crystal & space group & system & method & average nearest-neighbor distance [angstrom] & vertical distance between the film's topmost and bottommost nuclei [angstrom] & minimum nearest-neighbour distance [angstrom] \\
\hline
NbCoAl (010) surface & Pnma & 5.8 Å thick & r2SCAN & 2.408 & 4.111 & 2.370 \\